Calculated properties

[DFT (r2SCAN)] SrAl2As2O7 in R-3: computed band gap = 4.85 eV